DFT results

According to r²SCAN+U, Cs8TaMo3O16 (P-1) has a modulus of rigidity of 7 GPa and a Young's modulus of 18 GPa. At the DFT (r2SCAN) level, BaB5C2N2H3 (Pc) shows a modulus of rigidity of 64 GPa and a Young's modulus of 158 GPa. According to DFT (r2SCAN), Mg2Sc2Te5 (P63/mmc) has a modulus of rigidity of 16 GPa and a Young's modulus of 40 GPa. At the r²SCAN+rVV10 level, AgLi2As (F-43m) shows a modulus of rigidity of 26 GPa and a Young's modulus of 69 GPa. At the DFT (r2SCAN) level, WTi2C3 (P6_3/mmc) shows a modulus of rigidity of 224 GPa and a Young's modulus of 542 GPa. According to r²SCAN+rVV10, WN2 (Fd-3m) has a modulus of rigidity of 28 GPa and a Young's modulus of 78 GPa. At the r²SCAN+rVV10 level, chalcopyrite CuBSe2 shows a modulus of rigidity of 55 GPa and a Young's modulus of 139 GPa. According to r²SCAN+rVV10, InLaSrS4 (Pnma) has a modulus of rigidity of 29 GPa and a Young's modulus of 75 GPa. According to DFT (r2SCAN), Ti4Al2N3 (P-3m1) has a modulus of rigidity of 104 GPa and a Young's modulus of 263 GPa. At the DFT (r2SCAN) level, Fe7Ni16B6 (F-43m) shows a modulus of rigidity of 84 GPa and a Young's modulus of 223 GPa. At the DFT (r2SCAN) level, NiNb10Si5 (I422) shows a modulus of rigidity of 124 GPa and a Young's modulus of 308 GPa. At the DFT (r2SCAN) level, Sn6Mn6Sc (P6/mmm) shows a modulus of rigidity of 50 GPa and a Young's modulus of 119 GPa. At the DFT (r2SCAN) level, Sn15RhMg7TlO40 (Pm) shows a modulus of rigidity of 62 GPa and a Young's modulus of 165 GPa. At the r²SCAN+rVV10 level, AlCa2SbO6 (P2_1/c) shows a modulus of rigidity of 108 GPa and a Young's modulus of 271 GPa. According to DFT (r2SCAN), SrCu2Si (P63/mmc) has a modulus of rigidity of 36 GPa and a Young's modulus of 93 GPa. At the r²SCAN+rVV10 level, Li2RbCs2Te2 (I4/mmm) shows a modulus of rigidity of 7 GPa and a Young's modulus of 17 GPa. At the DFT (r2SCAN) level, AlGa2Ta (I4/mmm) shows a modulus of rigidity of 101 GPa and a Young's modulus of 245 GPa. At the r²SCAN+rVV10 level, TlHg2Ca4CsC16 (P-3m1) shows a modulus of rigidity of 55 GPa and a Young's modulus of 136 GPa. According to r²SCAN+rVV10, Ta6Sr5O20 (P2_1) has a modulus of rigidity of 81 GPa and a Young's modulus of 200 GPa. At the DFT (r2SCAN) level, Ba4Li2OF8 (P4/mmm) shows a modulus of rigidity of 23 GPa and a Young's modulus of 61 GPa. According to DFT (r2SCAN), Ta20C19 (C2/m) has a modulus of rigidity of 215 GPa and a Young's modulus of 529 GPa. According to DFT (r2SCAN), Tc2P (Pnma) has a modulus of rigidity of 163 GPa and a Young's modulus of 408 GPa. At the DFT (r2SCAN) level, Sc2GeTe (P4/nmm) shows a modulus of rigidity of 32 GPa and a Young's modulus of 82 GPa. At the DFT (r2SCAN) level, CoSc2Ge6 (C2/m) shows a modulus of rigidity of 64 GPa and a Young's modulus of 159 GPa.